Computed values

## delafossite copper indium oxide (space group R-3m), shear strain of +2.4% between the [11-20] and [1-100] directions
GLLB-SC results
calculated band gap: 1.61 eV

## ScPtRhIn (space group F-43m)
PBEsol+DMFT results
calculated band gap: 0.00 eV

## AgCd2InSe4 (space group I-42m)
vdW-DF-cx results
remark: doubtful: the gap is so narrow that the bands may be crossed or inverted
calculated band gap: 0.14 eV

## MoCu (space group Pmmn), on the lattice of TaCu
HSE06 results
calculated band gap: 0.00 eV

## HgIn4As4Se (space group R3m)
HSE06 results
calculated band gap: 0.27 eV

## Fr6Se2IBr (space group P-6m2), (0001) in-plane biaxial strain of +1%
DD-r²SCANH results
calculated band gap: 3.20 eV

## V4W (space group R-3m), at 12 GPa
HSE06 results
calculated band gap: 0.00 eV

## Rh5PtAu2Zn4 (space group I4/mmm)
HISS results
calculated band gap: 0.00 eV

## BeZnTe2 (space group R3m), (0001) in-plane biaxial strain of +4.5%
PBEsol results
calculated band gap: 1.48 eV

## Pb5S3Se2 (space group R-3m), -3% uniaxial strain parallel to [0001]
HSE06 results
calculated band gap: 0.52 eV

## Cu3Ni3Sn2 (space group Fmmm), (100) in-plane biaxial strain of -1.5%
HSE06 results
calculated band gap: 0.00 eV

## HgBr3 (space group C2)
HSE06 results
remark: doubtful: it relaxed to a cell whose proportions differ from the given one's by over 8%
calculated band gap: 3.17 eV